Crystal	Space group	Functional	εs
Tl6TeS2	No. 157	r²SCAN+rVV10	29
ZrO(C4O4)	No. 1	r²SCAN+rVV10	20
AgSb2Se3Cl	No. 12	r²SCAN+rVV10	42
CuAs2Cl	R3m	r2SCAN	9